{"formula": "iron cobalt aluminum carbide (Fe2CoAlC)", "sg": "P4/mmm", "xc": "PBEsol", "density of states within about 0.2 eV of the Fermi level [states/eV per atom]": 0.919, "spin polarisation near the Fermi level [%]": -37.26, "largest spin moment on one atom [μB]": 0.880, "magnetocrystalline anisotropy (positive for an easy axis) [meV/atom]": -0.027, "magnetocrystalline anisotropy per volume (positive for an easy axis) [MJ/m³]": -0.432, "orbital moment of the most magnetic element [μB]": 0.011}